formula	space group	case	functional	remark	result
TiSi2	Cmcm	Cd on Ti's site, rich limits set by the pure elements or spontaneous vacancies, ignoring other compounds	PBEsol on r2SCAN geometries	not checked against measurements	solution energy (Ti-rich, Cd from bulk Cd) 5.23 eV; solution energy (Si-rich, Cd from bulk Cd) 3.22 eV
N5Ta4	No. 87	substitutional Ir on the Ta site	RPBE on r2SCAN geometries	not checked against measurements	solution energy (against bulk Ir and bulk Ta) 5.16 eV
ZrB2 (zirconium diboride)	No. 191	interstitial Fe atom	PBEsol on r2SCAN geometries	not checked against measurements; may not be converged with the cell's size; it pushes an atom of B off its site	solution energy (against bulk Fe) 7.14 eV
Ti (titanium)	No. 194	substitutional Sc impurity	RPBE on r2SCAN geometries	not checked against measurements	solution energy (against bulk Sc) 0.25 eV
molybdenum interstitial in amorphous CaMgSi2O6	-	charge state +4, EF at midgap, averaged over the lowest-energy site of each cell	PBEsol on r2SCAN geometries	not checked against measurements; a learned potential made the glass	solution energy (against bulk Mo) 2.88 eV; solution energy (against a free Mo atom) -4.23 eV
an extra Rh atom in amorphous MgSiO3	-	charge 0, mean over cells' lowest sites	PBEsol on r2SCAN geometries	not checked against measurements; a learned potential made the glass; the glass settled further in some cells	solution energy (against bulk Rh) 3.62 eV; solution energy (against a free Rh atom) -3.05 eV
NiSi2	Fm-3m	Hf on Ni's site	DFT (r2SCAN)	not checked against measurements	solution energy (against bulk Hf and bulk Ni) 3.48 eV
WSi2 (tungsten disilicide)	No. 139	interstitial Ir atom	RPBE on r2SCAN geometries	not checked against measurements; may not be converged with the cell's size	solution energy (against bulk Ir) 4.06 eV
RuAl	Pm-3m	interstitial I, most stable site, I taken from I2 gas	PBEsol on rescaled r2SCAN geometries	not checked against measurements; the lowest interstitial has a host atom off its site, which may take a high barrier to reach; the small cell strains the interstitial, raising its energy	solution energy (without zero-point energy) 7.76 eV; solution energy (with zero-point energy from r2SCAN) 7.79 eV
Nb4N3	I4/mmm	K on Nb's site, the lowest of the inequivalent sites, rich limits set by the pure elements or spontaneous vacancies, ignoring other compounds	optB86b-vdW on r2SCAN geometries	not checked against measurements	solution energy (Nb-rich, K from bulk K) 4.07 eV; solution energy (N-rich, K from bulk K) 2.06 eV
an extra Bi atom in amorphous Ta2N	-	relaxed from the largest voids, mean over sites	PBEsol on r2SCAN geometries	not checked against measurements; a learned potential made the glass; an estimate, as the glass settled further at some sites	solution energy (against bulk Bi) 0.89 eV
MoSi2	I4/mmm	P trapped at a vacancy of Si, P next to 5 Mo and 9 Si, including the vacancy's formation, P taken from PH3 with release of H2, removed Si referred to the pure element	RPBE on rescaled r2SCAN geometries	not checked against measurements; vacancy energies converge slowly with the cell's size in this crystal	solution energy (without zero-point energy) 0.46 eV; solution energy (with zero-point energy from r2SCAN) 0.29 eV